## a-HfO2 (6.7 OH/nm²), reaction MoCl5 → MoCl4* + Cl* at a full inhibitor layer of ethanol (bound by EtOH + OH* → C2H5O* + H2O; 5.9 per nm²), less one molecule per cell,, 1.19 nm² surface unit cell, gas-phase pressure of 10 Pa
transition-state theory on rev-vdW-DF2//r²SCAN+rVV10 results
remark: not checked against measurements; in the adsorbed product the ligand only bridges to the surface; its electronic state is in doubt; one patch of a glass that a learned potential made; other bonds change too; the product can fall back, so it assumes a further step that takes 1 s; with estimated vibrations
log10 of the net rate per site in s⁻¹, ignoring competing reactions (250 °C): -14.6
log10 of the net rate per site in s⁻¹, ignoring competing reactions (400 °C): -12.1
log10 of the net rate per site in s⁻¹, ignoring competing reactions (550 °C): -12.2